Relaxed structures from a DFT study of Zr(NEtMe)4 adsorbed on α-cristobalite SiO2(101) with 4.9 F per nm²

They can include metastable forms and reference structures, such as a clean host or a free molecule. Learned potentials proposed many of the starting structures, and made any amorphous part.

A slab (C12F8H40N4O56Si32Zr), relaxed in r2SCAN+rVV10 with the first 40 atoms held:
153
Lattice="12.8567 0 0 -2.0524 12.6918 0 0 0 32" pbc="T T F"
H 7.08 2.814 5
H 3.353 5.987 5
H -0.375 9.16 5
H 8.755 12.333 5
H 1.73 0.184 5.474
H 10.859 3.357 5.474
H 7.132 6.53 5.474
H 3.405 9.703 5.474
O 5.86 1.102 6.332
O 2.133 4.275 6.332
O 11.262 7.448 6.332
O 7.535 10.621 6.332
Si 6.589 2.542 6.355
Si 2.862 5.715 6.355
Si -0.866 8.888 6.355
Si 8.264 12.061 6.355
Si 2.254 0.294 6.843
O 9.267 0.518 6.773
Si 11.383 3.467 6.843
O 5.539 3.691 6.773
Si 7.656 6.64 6.843
O 1.812 6.864 6.773
Si 3.929 9.813 6.843
O 10.941 10.037 6.773
O 0 2.816 6.898
O 9.129 5.989 6.898
O 5.402 9.162 6.898
O 1.675 12.335 6.898
Si 5.232 0.017 7.345
O 2.383 1.84 7.29
Si 1.505 3.19 7.345
O 11.512 5.013 7.29
Si 10.634 6.363 7.345
O 7.785 8.186 7.29
Si 6.907 9.536 7.345
O 4.058 11.358 7.29
O 7.806 2.577 7.414
O 4.078 5.75 7.414
O 0.351 8.923 7.414
O 9.48 12.096 7.414
Si 9.104 1.719 7.844
Si 5.377 4.892 7.846
Si 1.649 8.065 7.845
Si 10.779 11.238 7.845
O 10.408 2.674 7.866
O 6.68 5.848 7.865
O 2.953 9.019 7.865
O -0.774 12.193 7.865
O 5.255 0.644 8.836
O 1.532 3.826 8.83
O 10.659 6.99 8.835
O 6.94 10.161 8.834
O 8.902 1.123 9.327
O 5.184 4.299 9.332
O 1.447 7.473 9.332
O 10.579 10.645 9.331
Si 4.696 0.373 10.325
O 0.224 2.107 10.29
Si 0.959 3.546 10.31
O 9.334 5.29 10.311
Si 10.09 6.719 10.32
O 5.612 8.467 10.317
Si 6.369 9.895 10.318
O 1.895 11.632 10.323
O 3.655 1.536 10.734
O -0.089 4.702 10.717
O 9.049 7.882 10.725
O 5.335 11.068 10.707
Si 9.505 1.286 10.819
Si 5.771 4.462 10.832
Si 2.043 7.625 10.827
Si -1.679 10.799 10.825
O 10.976 0.627 10.897
O 7.237 3.794 10.936
O 3.513 6.964 10.91
O -0.21 10.138 10.91
O 9.651 2.842 11.223
O 5.92 6.018 11.239
O 2.189 9.179 11.246
O -1.535 12.353 11.239
Si 12.488 1 11.301
Si 8.754 4.172 11.316
Si 5.022 7.349 11.315
Si 1.3 10.516 11.32
O 5.906 0.405 11.39
O 2.162 3.582 11.382
O 11.297 6.748 11.389
O 7.574 9.924 11.39
O 8.513 0.522 11.825
Si 3.473 2.744 11.791
O 4.76 3.705 11.828
Si -0.249 5.902 11.789
O 1.049 6.85 11.828
Si 8.885 9.082 11.794
O 10.187 10.024 11.827
Si 5.17 12.259 11.787
F 12.559 1.59 12.757
F 8.837 4.739 12.781
F 5.072 7.918 12.78
F 1.349 11.084 12.785
F 3.255 2.159 13.229
F -0.447 5.302 13.222
F 8.69 8.484 13.23
F 4.979 11.632 13.209
H 8.456 11.989 13.303
H 5.816 1.999 13.642
H 10.112 1.745 13.887
H 7.544 2.132 13.945
H 6.52 4.37 14.029
C 6.56 2.233 14.42
H 7.829 10.781 14.422
C 8.364 11.736 14.376
H 10.288 10.74 14.466
H 10.368 12.461 14.843
C 10.089 1.395 14.932
C 6.371 3.682 14.864
N 9.604 0.034 15.046
H 3.972 9.578 14.956
C 9.764 11.56 14.962
H 3.404 11.234 15.183
H 11.095 1.537 15.348
H 5.368 3.852 15.256
H 4.374 0.977 15.367
N 6.471 1.261 15.489
H 9.428 2.082 15.481
H 7.092 3.937 15.644
C 3.847 10.38 15.699
H 9.707 11.33 16.028
C 5.162 1.18 16.107
Zr 5.862 12.67 16.209
H 5.804 8.762 16.304
N 5.114 10.736 16.312
H 3.121 10.023 16.445
H 4.881 2.089 16.655
H 5.134 0.354 16.83
H 7.74 10.257 16.902
C 5.681 9.6 17.011
C 7.02 9.918 17.652
H 10.523 0.165 17.826
H 4.983 9.238 17.786
H 10.401 2.681 17.87
N 8.525 0.669 18.064
H 7.439 9.033 18.133
H 6.917 10.702 18.405
C 9.892 0.688 18.552
H 6.546 1.038 18.66
C 10.462 2.087 18.784
C 7.569 1.185 19.021
H 11.51 2.026 19.086
H 7.683 2.261 19.213
H 9.964 0.116 19.494
H 9.923 2.618 19.57
H 7.648 0.668 19.99

A slab (C12F8H40N4O56Si32Zr), relaxed in r2SCAN+rVV10 with the first 40 atoms held:
153
Lattice="12.8567 0 0 -2.0524 12.6918 0 0 0 32" pbc="T T F"
H 7.08 2.814 5
H 3.353 5.987 5
H -0.375 9.16 5
H 8.755 12.333 5
H 1.73 0.184 5.474
H 10.859 3.357 5.474
H 7.132 6.53 5.474
H 3.405 9.703 5.474
O 5.86 1.102 6.332
O 2.133 4.275 6.332
O 11.262 7.448 6.332
O 7.535 10.621 6.332
Si 6.589 2.542 6.355
Si 2.862 5.715 6.355
Si -0.866 8.888 6.355
Si 8.264 12.061 6.355
Si 2.254 0.294 6.843
O 9.267 0.518 6.773
Si 11.383 3.467 6.843
O 5.539 3.691 6.773
Si 7.656 6.64 6.843
O 1.812 6.864 6.773
Si 3.929 9.813 6.843
O 10.941 10.037 6.773
O 0 2.816 6.898
O 9.129 5.989 6.898
O 5.402 9.162 6.898
O 1.675 12.335 6.898
Si 5.232 0.017 7.345
O 2.383 1.84 7.29
Si 1.505 3.19 7.345
O 11.512 5.013 7.29
Si 10.634 6.363 7.345
O 7.785 8.186 7.29
Si 6.907 9.536 7.345
O 4.058 11.358 7.29
O 7.806 2.577 7.414
O 4.078 5.75 7.414
O 0.351 8.923 7.414
O 9.48 12.096 7.414
Si 9.105 1.718 7.847
Si 5.377 4.891 7.845
Si 1.65 8.065 7.846
Si 10.778 11.237 7.845
O 10.407 2.675 7.865
O 6.68 5.847 7.865
O 2.953 9.02 7.865
O -0.774 12.192 7.865
O 5.249 0.65 8.832
O 1.534 3.826 8.83
O 10.657 6.983 8.838
O 6.941 10.165 8.832
O 8.913 1.127 9.335
O 5.178 4.295 9.329
O 1.452 7.475 9.334
O 10.573 10.642 9.329
Si 4.683 0.37 10.316
O 0.212 2.112 10.284
Si 0.959 3.546 10.31
O 9.336 5.289 10.332
Si 10.093 6.717 10.326
O 5.614 8.459 10.298
Si 6.367 9.89 10.313
O 1.881 11.629 10.303
O 3.644 1.531 10.735
O -0.083 4.708 10.717
O 9.058 7.887 10.727
O 5.328 11.057 10.707
Si 9.503 1.284 10.834
Si 5.769 4.453 10.826
Si 2.044 7.631 10.831
Si -1.686 10.802 10.824
O 10.974 0.627 10.931
O 7.235 3.786 10.924
O 3.514 6.971 10.921
O -0.22 10.132 10.907
O 9.643 2.839 11.246
O 5.92 6.01 11.23
O 2.185 9.186 11.247
O -1.53 12.358 11.226
Si 12.492 1.004 11.304
Si 8.745 4.169 11.328
Si 5.031 7.346 11.306
Si 1.289 10.519 11.31
O 5.895 0.396 11.376
O 2.16 3.576 11.385
O 11.303 6.751 11.393
O 7.567 9.915 11.388
O 8.502 0.512 11.827
Si 3.472 2.739 11.795
O 4.763 3.695 11.826
Si -0.244 5.904 11.791
O 1.052 6.854 11.832
Si 8.884 9.085 11.797
O 10.176 10.041 11.834
Si 5.157 12.253 11.78
F 12.596 1.597 12.756
F 8.797 4.732 12.795
F 5.106 7.923 12.767
F 1.335 11.107 12.768
F 3.264 2.158 13.235
F -0.442 5.301 13.224
F 8.686 8.485 13.231
F 4.945 11.63 13.203
H 8.074 11.698 13.417
H 5.981 1.725 13.603
H 10.299 1.399 14.043
H 7.625 1.944 14.197
H 6.448 4.108 14.178
H 3.195 8.739 14.396
C 6.572 1.964 14.504
C 8.006 11.45 14.491
H 7.367 10.567 14.585
H 5.351 9.882 14.738
H 9.017 11.153 14.816
H 4.433 0.348 14.873
H 2.93 10.422 14.88
C 6.213 3.379 14.957
C 10.377 1.041 15.087
H 11.439 0.777 15.223
H 5.15 3.468 15.186
C 3.31 9.455 15.214
N 7.493 12.56 15.262
N 6.367 0.943 15.512
C 4.779 9.575 15.619
C 4.966 0.673 15.779
H 10.641 3.056 15.802
H 8.982 2.482 15.938
H 6.779 3.648 15.852
H 5.167 8.581 15.895
C 10.03 2.181 16.029
H 2.69 9.112 16.044
H 4.434 1.547 16.177
Zr 5.742 12.43 16.386
H 2.818 12.565 16.52
N 5.025 10.512 16.704
H 10.203 1.897 17.069
H 3.496 9.854 18.039
C 4.584 10.002 17.989
H 6.92 2.286 18.147
N 8.042 0.558 18.246
H 5.053 9.033 18.215
H 7.425 11.721 18.415
H 4.848 10.7 18.785
C 7.571 1.778 18.865
C 7.025 12.565 18.995
H 8.422 2.455 19.058
H 9.927 0.536 19.224
H 6.666 12.143 19.944
H 5.952 0.9 20.001
C 6.805 1.561 20.168
H 6.435 2.511 20.558
H 7.436 1.113 20.937

A slab (C12F8H40N4O56Si32Zr), relaxed in r2SCAN+rVV10 with the first 40 atoms held:
153
Lattice="12.8567 0 0 -2.0524 12.6918 0 0 0 32" pbc="T T F"
H 7.08 2.814 5
H 3.353 5.987 5
H -0.375 9.16 5
H 8.755 12.333 5
H 1.73 0.184 5.474
H 10.859 3.357 5.474
H 7.132 6.53 5.474
H 3.405 9.703 5.474
O 5.86 1.102 6.332
O 2.133 4.275 6.332
O 11.262 7.448 6.332
O 7.535 10.621 6.332
Si 6.589 2.542 6.355
Si 2.862 5.715 6.355
Si -0.866 8.888 6.355
Si 8.264 12.061 6.355
Si 2.254 0.294 6.843
O 9.267 0.518 6.773
Si 11.383 3.467 6.843
O 5.539 3.691 6.773
Si 7.656 6.64 6.843
O 1.812 6.864 6.773
Si 3.929 9.813 6.843
O 10.941 10.037 6.773
O 0 2.816 6.898
O 9.129 5.989 6.898
O 5.402 9.162 6.898
O 1.675 12.335 6.898
Si 5.232 0.017 7.345
O 2.383 1.84 7.29
Si 1.505 3.19 7.345
O 11.512 5.013 7.29
Si 10.634 6.363 7.345
O 7.785 8.186 7.29
Si 6.907 9.536 7.345
O 4.058 11.358 7.29
O 7.806 2.577 7.414
O 4.078 5.75 7.414
O 0.351 8.923 7.414
O 9.48 12.096 7.414
Si 9.104 1.718 7.845
Si 5.377 4.892 7.844
Si 1.65 8.064 7.846
Si 10.779 11.238 7.846
O 10.408 2.674 7.866
O 6.68 5.848 7.865
O 2.953 9.02 7.865
O -0.775 12.193 7.865
O 5.266 0.646 8.832
O 1.525 3.821 8.832
O 10.662 6.997 8.831
O 6.93 10.159 8.836
O 8.904 1.125 9.331
O 5.18 4.3 9.329
O 1.452 7.471 9.333
O 10.58 10.646 9.332
Si 4.697 0.377 10.317
O 0.223 2.121 10.33
Si 0.97 3.554 10.322
O 9.367 5.286 10.314
Si 10.101 6.725 10.318
O 5.621 8.46 10.332
Si 6.37 9.892 10.325
O 1.896 11.636 10.312
O 3.656 1.541 10.711
O -0.069 4.717 10.731
O 9.054 7.883 10.723
O 5.328 11.055 10.73
Si 9.508 1.279 10.824
Si 5.787 4.456 10.82
Si 2.051 7.63 10.828
Si -1.676 10.802 10.826
O 10.977 0.616 10.903
O 7.26 3.801 10.893
O 3.517 6.962 10.915
O -0.207 10.14 10.908
O 9.656 2.833 11.237
O 5.926 6.01 11.239
O 2.2 9.186 11.233
O -1.529 12.357 11.24
Si 12.484 0.998 11.319
Si 8.769 4.17 11.311
Si 5.027 7.339 11.325
Si 1.305 10.519 11.309
O 5.904 0.408 11.387
O 2.191 3.594 11.373
O 11.311 6.771 11.383
O 7.583 9.931 11.389
O 8.517 0.507 11.829
Si 3.495 2.743 11.78
O 4.8 3.678 11.821
Si -0.242 5.921 11.795
O 1.053 6.872 11.838
Si 8.891 9.084 11.792
O 10.189 10.032 11.833
Si 5.162 12.258 11.794
F 12.524 1.557 12.788
F 8.828 4.74 12.775
F 5.077 7.899 12.793
F 1.36 11.088 12.775
F 3.281 2.135 13.206
F -0.466 5.327 13.228
F 8.689 8.487 13.226
F 4.96 11.664 13.231
H 6.777 2.519 13.379
H 2.111 5.049 13.761
H 3.865 4.877 13.963
H 6.454 4.884 14.039
H 6.036 1.264 14.366
C 6.612 2.195 14.424
H 8.485 1.103 14.545
C 2.944 5.183 14.468
H 2.082 0.056 14.589
H 3.023 6.265 14.666
C 7.965 1.905 15.073
H 8.612 2.784 15.062
N 5.813 3.178 15.122
C 6.356 4.519 15.075
H 1.385 1.558 15.181
H 2.275 12.079 15.401
C 1.937 0.667 15.496
H 7.343 4.613 15.546
H 5.688 5.222 15.589
N 2.74 4.419 15.681
H 0.682 4.795 15.701
N 3.223 1.097 16.005
H 7.827 1.598 16.112
H -1.93 12.326 16.065
Zr 4.086 2.935 16.237
C 4.154 0.022 16.284
C 1.549 4.866 16.378
C -0.956 12.57 16.496
H 5.131 0.432 16.581
H 1.638 5.934 16.641
H -0.475 11.631 16.776
H 1.781 12.064 17.11
H 0.932 0.459 17.406
H 1.168 2.995 17.397
C 1.276 4.058 17.634
H 5.894 4.644 17.934
H 0.351 4.387 18.11
N 4.568 3.047 18.247
H 2.091 4.164 18.352
C 5.556 3.984 18.739
H 3.138 1.675 18.861
H 6.453 3.496 19.144
H 5.384 0.613 19.26
C 3.963 2.248 19.298
H 5.143 4.625 19.534
C 4.922 1.281 19.99
H 3.513 2.908 20.06
H 5.718 1.809 20.517
H 4.389 0.673 20.724

A slab (C12F8H40N4O56Si32Zr), relaxed in r2SCAN+rVV10 with the first 40 atoms held:
153
Lattice="12.8567 0 0 -2.0524 12.6918 0 0 0 32" pbc="T T F"
H 7.08 2.814 5
H 3.353 5.987 5
H -0.375 9.16 5
H 8.755 12.333 5
H 1.73 0.184 5.474
H 10.859 3.357 5.474
H 7.132 6.53 5.474
H 3.405 9.703 5.474
O 5.86 1.102 6.332
O 2.133 4.275 6.332
O 11.262 7.448 6.332
O 7.535 10.621 6.332
Si 6.589 2.542 6.355
Si 2.862 5.715 6.355
Si -0.866 8.888 6.355
Si 8.264 12.061 6.355
Si 2.254 0.294 6.843
O 9.267 0.518 6.773
Si 11.383 3.467 6.843
O 5.539 3.691 6.773
Si 7.656 6.64 6.843
O 1.812 6.864 6.773
Si 3.929 9.813 6.843
O 10.941 10.037 6.773
O 0 2.816 6.898
O 9.129 5.989 6.898
O 5.402 9.162 6.898
O 1.675 12.335 6.898
Si 5.232 0.017 7.345
O 2.383 1.84 7.29
Si 1.505 3.19 7.345
O 11.512 5.013 7.29
Si 10.634 6.363 7.345
O 7.785 8.186 7.29
Si 6.907 9.536 7.345
O 4.058 11.358 7.29
O 7.806 2.577 7.414
O 4.078 5.75 7.414
O 0.351 8.923 7.414
O 9.48 12.096 7.414
Si 9.103 1.718 7.845
Si 5.376 4.892 7.845
Si 1.649 8.065 7.845
Si 10.779 11.238 7.848
O 10.408 2.672 7.866
O 6.68 5.847 7.865
O 2.954 9.019 7.866
O -0.774 12.192 7.865
O 5.266 0.645 8.835
O 1.54 3.819 8.833
O 10.668 6.988 8.834
O 6.93 10.17 8.83
O 8.892 1.125 9.33
O 5.177 4.296 9.33
O 1.446 7.472 9.33
O 10.581 10.654 9.339
Si 4.716 0.351 10.323
O 0.251 2.074 10.28
Si 0.979 3.518 10.316
O 9.365 5.266 10.306
Si 10.113 6.7 10.32
O 5.662 8.442 10.321
Si 6.39 9.885 10.322
O 1.941 11.598 10.303
O 3.66 1.496 10.745
O -0.078 4.659 10.736
O 9.067 7.856 10.729
O 5.338 11.03 10.749
Si 9.507 1.27 10.819
Si 5.782 4.441 10.823
Si 2.058 7.604 10.822
Si -1.669 10.791 10.834
O 10.976 0.608 10.871
O 7.253 3.78 10.896
O 3.536 6.96 10.876
O -0.192 10.149 10.893
O 9.653 2.821 11.243
O 5.928 5.992 11.248
Si 12.48 0.991 11.294
Si 8.763 4.158 11.306
Si 5.041 7.331 11.308
O 2.189 9.152 11.265
Si 1.32 10.502 11.31
O -1.547 12.34 11.279
O 5.926 0.396 11.389
O 2.186 3.548 11.386
O 11.328 6.724 11.38
O 7.617 9.936 11.365
O 8.531 0.493 11.836
Si 3.498 2.71 11.797
O 4.795 3.661 11.825
Si -0.227 5.872 11.796
O 1.089 6.795 11.817
Si 8.902 9.063 11.788
O 10.219 9.985 11.835
Si 5.178 12.241 11.806
F 12.493 1.623 12.734
F 8.806 4.736 12.768
F 5.068 7.902 12.773
F 1.382 11.105 12.762
F 3.303 2.136 13.242
F -0.429 5.281 13.233
F 8.646 8.464 13.211
F 4.973 11.662 13.248
H -0.607 8.441 13.354
H 9.33 11.138 13.942
H 1.724 0.012 14.022
H 10.425 7.091 14.262
H 7.639 10.791 14.344
C -0.309 8.597 14.407
H 0.263 9.525 14.454
H 8.285 12.433 14.524
H -1.991 12.687 14.644
H 0.362 7.765 14.675
C 8.527 11.367 14.652
C 1.111 0.07 14.934
C 10.682 7.396 15.29
N 11.395 8.661 15.278
H 1.257 1.077 15.354
H 1.443 11.783 15.399
H 11.345 6.602 15.675
H 8.72 8.199 15.736
N -0.59 11.721 15.881
N 8.94 11.033 15.997
H 8.907 6.483 16.114
C 9.414 7.449 16.124
H 8.96 0.263 16.316
C 0.796 11.837 16.291
Zr 10.847 10.319 16.409
H 7.015 10.467 16.617
H 3.032 0.14 16.73
H 1.044 9.761 16.876
C 7.852 11.1 16.958
H 9.634 7.695 17.168
C 7.332 12.512 17.219
C 1.215 10.764 17.28
H 2.278 10.853 17.509
H 10.192 0.467 17.568
H 8.198 10.665 17.902
H 6.547 12.498 17.978
H 0.657 10.847 18.215
H -1.044 7.908 18.365
N 10.995 9.804 18.389
H 10.483 11.835 18.59
C -1.333 8.664 19.103
C 10.729 10.963 19.217
H 9.623 7.752 19.609
H -0.407 8.948 19.634
H -1.253 11.248 19.823
H 9.878 10.828 19.898
C 10.55 8.048 20.105
H 10.988 7.164 20.573
H 10.297 8.751 20.9

The free adsorbate (C12H32N4Zr), relaxed in r2SCAN+rVV10:
49
C12H32N4Zr
Zr -0.295 -0.161 -0.178
C 2.457 1.641 2.316
C 1.635 0.367 2.127
N 0.279 0.583 1.654
C -0.558 1.298 2.594
H 2.494 2.214 1.387
H 2.033 2.279 3.092
H 3.479 1.396 2.611
H 1.615 -0.192 3.077
H 2.153 -0.279 1.405
H -1.59 1.323 2.235
H -0.557 0.811 3.582
H -0.245 2.34 2.745
C 3.296 -1.382 -1.859
C 1.913 -0.965 -2.355
N 1.257 0.02 -1.519
C 1.833 1.347 -1.607
H 3.225 -1.806 -0.855
H 3.983 -0.535 -1.822
H 3.733 -2.134 -2.519
H 1.998 -0.584 -3.386
H 1.275 -1.854 -2.404
H 2.877 1.391 -1.268
H 1.272 2.05 -0.976
H 1.799 1.74 -2.635
C -0.195 -2.795 2.28
C -0.877 -3.19 0.984
N -0.824 -2.144 -0.01
C -1.419 -2.559 -1.268
H -0.656 -1.903 2.709
H 0.86 -2.572 2.109
H -0.259 -3.604 3.009
H -0.402 -4.102 0.586
H -1.926 -3.467 1.187
H -1.394 -1.741 -2.005
H -2.474 -2.849 -1.155
H -0.885 -3.409 -1.718
C -2.267 3.385 -1.141
C -1.952 2.021 -1.753
N -1.934 0.933 -0.794
C -3.245 0.584 -0.286
H -2.228 4.168 -1.901
H -1.543 3.625 -0.359
H -3.263 3.405 -0.697
H -0.972 2.069 -2.241
H -2.682 1.807 -2.551
H -3.951 0.361 -1.101
H -3.694 1.377 0.327
H -3.182 -0.31 0.344
